First-principles data

r2SCAN on HSE06 geometries gives Cd_{Ga}-Li_{i} in hexagonal GaN (charge +1, spin 1/2, about Cs symmetry, nucleus: Ga with 4 N at 1.94 to 1.95 Å, 3.49 Å from the atom with the most spin) a quadrupole coupling eQVzz/h of ⁶⁹Ga of -1.34 MHz and a net spin on the atom (in its Voronoi cell) of -0.002 electrons.